DFT results

Task: estimate the DFT (LDA) result for Ni$_7$Ge$_2$Si (1 0 0) (No. 139) (7.2-Å-thick slab).
Answer: DOS within ~0.2 eV of E$_F$ 0.745 states/eV per atom

Q: What does BEEF-vdW give for LaAu$_3$As$_2$ (No. 2)?
A: The DOS within ~0.4 eV of E$_F$ is 0.202 states/eV per atom.

Q: What does DFT-r2SCAN give for Br on the O site (BrO) in rock-salt strontium oxide (1/16 substitution)?
A: The a-axis lattice constant is 5.241 Å, the doped-site bond distance d$_{avg}$, averaged over the 6 nearest neighbours is 2.854 Å and the ΔV/V (per-atom volumes) is 4.199 %.

Task: estimate the TM result for CoPdP (1 0 0) (No. 129) (3.6-Å-thick slab) (remark: doubtful).
Answer: work function φ 4.81 eV

Q: What does N12 give for Ti$_2$RuSi$_2$ (1 0 0) (No. 127) (9.2-Å-thick slab) (remark: doubtful: it includes the strain energy of another functional's geometry)?
A: The specific surface energy is 2.81 J/m^2.

Q: What does DFT-HSE06 give for the neutral Se vacancy (VSe) (next to 6 Pb) in MgPb$_5$S$_2$Se$_4$ (No. 2) (supercell of 36 atoms)?
A: The calculated maximum bandgap in the neighbourhood of the Fermi energy is 0.490 eV and the calculated energy gap between occupied and unoccupied states is 0.490 eV.

Q: What does DFT-PBEsol give for a neutral Ir vacancy in Sr2IrAuIn4 (Amm2) (32-atom cell, from the pure elements)?
A: The E$_{form}$ is 0.83 eV.

Q: What does DFT-r2SCAN give for Sr on the Ba site (SrBa) (7-fold site) in Ba$_2$MgAs$_2$ (No. 36) (1/12 substitution)?
A: The substitution energy E$_{sub}$ is -0.07 eV.

Task: estimate the DFT (LDA) result for Cs$_2$KMoBr$_6$ (No. 225) (remark: doubtful: it includes the strain energy of another functional's geometry).
Answer: formation energy -1.50 eV/atom

Q: What does PET-OMat-S (machine-learned potential) give for TiVGe (No. 139)?
A: The formation energy is -0.57 eV/atom.

Q: What does DFT-r2SCAN give for Cd$_2$STe (11$\bar{2}$0) (No. 160) (4.4-Å-thick slab)?
A: The calculated min. direct gap is 2.467 eV.

Q: What does DFT-HSE06 give for Ge on the Si site (GeSi) in copper zinc silicon sulfide (No. 31) (1/4 substitution)?
A: The substitution energy E$_{sub}$ is 0.97 eV.

Task: estimate the DFT-r2SCAN result for AgIn$_2$PSe$_2$ (No. 119).
Answer: a-axis lattice constant 4.203 Å, unit cell dimension c 18.54 Å, ρ 5.339 g cm⁻³, average nearest-neighbor distance 2.594 Å and separation of the closest pair of atoms 2.558 Å

Q: What does r²SCAN+rVV10 give for a neutral Co-on-In antisite defect (CoIn) in InCoF$_6$ (No. 148) (supercell of 32 atoms) (remark: doubtful: the cells may differ in a second way, such as a distortion that only some of them made, so their differences needn't come from the stated change)?
A: The DOS within ~0.4 eV of E$_F$ is 0.211 states/eV per atom.

Q: What does r²SCAN+SOC give for the (100) surface of BaPt2Zn2 (I4/mmm) (8.6 Å film)?
A: The specific surface energy is 0.98 J/m^2.

Task: estimate the DFT (LDA) result for a neutral Cu vacancy in Cu2Ni3Ge2 (R-3m) (28-atom cell).
Answer: DOS within ~0.4 eV of E$_F$ 0.518 states/eV per atom

Task: estimate the DFT-PBEsol result for PtPd$_2$Au (11$\bar{2}$0) (No. 166) (11.1-Å-thick slab).
Answer: specific surface energy 1.87 J/m^2

Task: estimate the PBEsol+DMFT result for MoVSe$_2$Te$_2$ (No. 156).
Answer: max. long-lived d moment (PM state) 0.708 μ_B and highest instantaneous on-site magnetic moment of the d electrons 1.958 μ_B

As measured, Li2S (Fm-3m) has a formation enthalpy of -441 kJ/mol (298 K).
Task: estimate the SCAN result for antifluorite lithium sulfide (No. 225) (remark: doubtful: it includes the strain energy of another functional's geometry).
Answer: formation energy -1.54 eV/atom

Q: What does DFT-PBEsol give for Hf$_2$TiNi$_2$ (No. 71) (remark: without LO-TO splitting)?
A: The highest optical phonon frequency at Γ is 273 cm^-1.

Task: estimate the r²SCAN+rVV10 result for Zn on the Al site (ZnAl) (site 3 of 3) in Ag$_3$InAl$_2$Se$_6$ (No. 82) (1/4 substitution) (remark: doubtful: it includes the strain energy of another functional's geometry).
Answer: substitution energy E$_{sub}$ 1.61 eV

Q: What does DFT-r2SCAN give for MgBeZn2O4 (I-42m)?
A: The calculated min. direct gap is 2.764 eV.

Task: estimate the rVV10 result for Br substituting for Te (site 1 of 4) in In8Te4Se3S (P3m1) (1 in 12) (remark: doubtful).
Answer: substitution energy E$_{sub}$ -0.22 eV

Q: What does BEEF-vdW give for Hf3Rh2PdAl3 (P-62m) (remark: doubtful: it includes the strain energy of another functional's geometry)?
A: The formation energy is -0.79 eV/atom.